Computed values

OFR2 predicts that Ir$_2$Rh$_3$Ag intermetallic (P3m1) has a theoretical E$_g$ of 0.00 eV.

DFT (r2SCAN) predicts that Y2ScAlO6 (R-3) has a length of lattice vector a of 5.483 angstrom, a lattice parameter c of 13.08 angstrom, a density ρ of 5.060 g/cm3 and a nearest-neighbor distance averaged over all atoms of 1.986 angstrom.

DFT (PBEsol) gives the francium potassium niobium oxide FrK$_2$NbO$_4$ (I$\bar{4}$2m) (sheared by +1.5% between the [110] and [001] axes) a harmonic mean of the directional hole effective masses of 2.661 m0, a strain energy of 0.169 meV/atom and a tangential stress of 0.179 GPa.

hybrid DFT (HSE06) predicts that LuAlH6 (R-3m) (at 8 GPa) has a change in cell volume of -8.326 %.

DFT (PBEsol) predicts that the radium molybdenum fluoride RaMoF$_6$ (R$\bar{3}$m) has a volume per atom of 15.5 Å3/atom.

DFT (PBEsol) gives cubic NaTaO3 (Pm-3m) an isotropic Poisson ratio (VRH) of 0.263, a polycrystalline longitudinal elastic wave velocity v$_l$ of 7.311 km s⁻¹, a transverse wave speed c$_T$ in a polycrystalline solid of 4.144 km s⁻¹ and a Debye temperature from elastic wave velocities of 593.9 K.

DFT (PBEsol) predicts that FeB2 (Pmmn) has a formation energy of -0.32 eV atom⁻¹.

DFT (PBEsol) gives the magnesium yttrium oxide MgY$_2$O$_4$ (Cmce) a volume per atom of 12.1 Å3/atom.

r²SCAN+rVV10 predicts that ordered Ba$_{0.5}$Ca$_{1.5}$Rh$_3$Cu (R3m) has a volume per atom of 17.7 Å3/atom.

HISS predicts that the manganese copper selenide Mn$_3$Cu$_3$Se$_8$ (R$\bar{3}$m) (↑↑ spin arrangement) has a theoretical E$_g$ of 0.00 eV.

HSE06+D3 gives C$_2$HgN$_2$ (I$\bar{4}$2d) (sheared by +4.5% between the [110] and [001] axes) a theoretical E$_g$^dir of 6.478 eV, a harmonic mean of the directional hole effective masses of 2.352 m0, a strain energy of 0.218 meV/atom and a tangential stress of 0.193 GPa.

DFT (r2SCAN) predicts that Cs2IrBr5 (P4/mmm) has a total magnetic moment per atom of 0.03 Bohr magnetons per atom.

rSCAN gives Rb$_2$SCl$_4$ (I4/mmm) (remark: doubtful) a harmonic mean of the directional hole effective masses of 8.153 m0.

DFT (r2SCAN) predicts that the aluminum scandium indium nitride Al$_3$Sc$_2$In$_2$N$_7$ (I4/mmm) ((001) plane strained biaxially by +0.75%) has a length of lattice vector a of 3.158 angstrom, a lattice parameter c of 30.14 angstrom, a density ρ of 5.508 g/cm3, a nearest-neighbor distance averaged over all atoms of 2.047 angstrom, a minimum distance from N to its nearest neighbors of 1.900 angstrom and a distance from N to its farthest first-shell neighbor of 2.402 angstrom.

DFT (LDA) gives In$_2$Ga$_2$N$_2$AsSb (C2) (remark: doubtful: it includes the strain energy of another functional's geometry) a formation energy of -0.21 eV atom⁻¹.

TM predicts that MnPd$_2$Au intermetallic (Fm$\bar{3}$m) has a density of electronic states g(E) within roughly 0.2 eV on either side of the Fermi level of 0.237 states/eV per atom, an average v$_F$ of 7.474 10⁵ m/s, a near-E$_F$ spin polarization of -0.13 % and a largest local magnetic moment (spin contribution) of 4.045 Bohr magnetons.